Relaxed structures from a DFT study of a neutral As atom on N's site in H-covered AlN(0001)-2×2 with N adatoms

They can include metastable forms, forms that only their symmetry keeps from distorting, and reference structures, such as a clean host or a free molecule. Many lattices were held, and may come from another functional. Learned potentials proposed many of the starting structures, and made any amorphous part.

A slab (60 Al, 1 As, 3 B, 9 F, 15 H and 62 N atoms), relaxed in r2SCAN+rVV10 with the first 45 atoms held:
150
Lattice="10.7519 0 0 -5.3759 9.3114 0 0 0 27.5" pbc="T T F"
F 0.502 0.077 6
F 2.504 1.078 6
F 7.746 1.948 6
F 5.878 3.181 6
F 7.88 4.182 6
F 2.37 5.052 6
F 0.502 6.285 6
F 2.504 7.286 6
F -3.006 8.156 6
B 1.792 0 6.457
B 7.168 3.104 6.457
B 1.792 6.208 6.457
H 7.168 0 6.987
H -0.896 1.552 6.987
H 4.48 1.552 6.987
H 1.792 3.104 6.987
H -0.896 4.656 6.987
H 4.48 4.656 6.987
H -3.584 6.208 6.987
H -0.896 7.76 6.987
H 4.48 7.76 6.987
N 1.792 0 7.997
N 7.168 0 7.997
N -0.896 1.552 7.997
N 4.48 1.552 7.997
N 1.792 3.104 7.997
N 7.168 3.104 7.997
N -0.896 4.656 7.997
N 4.48 4.656 7.997
N -3.584 6.208 7.997
N 1.792 6.208 7.997
N -0.896 7.76 7.997
N 4.48 7.76 7.997
Al 3.584 0 8.585
Al 8.96 0 8.585
Al 0.896 1.552 8.585
Al 6.272 1.552 8.585
Al -1.792 3.104 8.585
Al 3.584 3.104 8.585
Al 0.896 4.656 8.585
Al 6.272 4.656 8.585
Al -1.792 6.208 8.585
Al 3.584 6.208 8.585
Al -4.48 7.76 8.585
Al 0.896 7.76 8.585
N 0.87 1.524 10.438
N 3.625 3.103 10.424
N 0.869 4.684 10.43
N 3.584 0.012 10.49
N 6.278 1.548 10.478
N -1.773 3.104 10.49
N 6.276 4.659 10.487
N -1.796 6.219 10.472
N 3.583 6.195 10.492
N 6.259 7.747 10.478
N 0.884 7.772 10.486
N 3.582 9.302 10.472
Al 1.792 3.107 10.845
Al 7.169 0.003 11.106
Al 9.849 1.543 11.121
Al 4.493 1.555 11.116
Al 7.179 3.101 11.099
Al -0.899 4.667 11.116
Al 4.487 4.651 11.126
Al -3.586 6.212 11.106
Al 1.783 6.211 11.107
Al 4.474 7.748 11.113
Al -0.905 7.77 11.118
Al -3.592 9.3 11.102
N 7.178 0.007 12.994
N 4.574 1.52 13.004
N 9.775 1.491 13.017
N 7.199 3.098 13.005
N -0.973 4.723 13.003
N 4.563 4.684 13.021
N -3.582 6.219 12.994
N 1.775 6.295 13.011
N 4.465 7.738 13.003
N -0.918 7.783 13.015
N -3.597 9.212 13.007
As 1.81 3.133 13.072
Al 3.577 0.036 13.644
Al 6.331 1.538 13.638
Al -1.761 3.118 13.645
Al 6.338 4.67 13.604
Al -1.835 6.25 13.642
Al 3.574 6.195 13.648
Al 6.237 7.702 13.643
Al 0.877 7.823 13.604
Al 3.55 9.251 13.648
Al 0.743 1.285 13.715
Al 3.924 3.086 13.786
Al 0.712 4.942 13.78
N 3.593 0.035 15.549
N 0.859 1.489 15.546
N 6.266 1.552 15.54
N -1.768 3.13 15.549
N 6.289 4.66 15.47
N -1.791 6.203 15.543
N 6.239 7.748 15.547
N 0.891 7.777 15.47
N 3.589 9.277 15.55
N 3.679 3.082 15.643
N 0.829 4.728 15.639
N 3.591 6.222 15.556
Al 1.787 3.097 16.036
Al 9.843 1.545 16.143
Al 7.17 3.118 16.105
Al 7.162 6.199 16.116
Al -0.886 7.769 16.104
Al -3.585 9.298 16.143
Al 1.786 9.303 16.116
Al 4.524 4.68 16.154
Al 1.789 6.257 16.155
Al 4.509 1.533 16.32
Al -0.927 4.672 16.32
Al 4.477 7.756 16.278
N 1.78 3.086 17.902
N 1.782 0.027 17.98
N -0.869 1.559 17.98
N 7.151 3.138 17.952
N 4.535 4.682 17.992
N 7.156 6.185 17.958
N 1.785 6.269 17.992
N -0.86 7.764 17.95
N 1.776 9.291 17.958
N 4.489 1.547 18.414
N -0.907 4.662 18.414
N 4.484 7.768 18.425
Al 0.907 1.573 18.562
Al 6.292 4.662 18.605
Al 0.889 7.781 18.605
Al 8.865 0.167 18.733
Al 6.461 1.559 18.726
Al 8.86 2.948 18.735
Al 3.487 3.269 18.69
Al 1.086 4.655 18.691
Al -1.883 6.376 18.724
Al -4.29 7.762 18.734
Al -1.879 9.148 18.735
Al 3.495 6.055 18.751
N 8.051 1.559 19.917
N 2.676 4.637 19.896
N -2.676 7.753 19.917
H 0.931 1.615 20.195
H 6.343 4.657 20.234
H 0.859 7.823 20.234
H 8.04 1.561 20.931
H 2.657 4.603 20.91
H -2.668 7.744 20.931
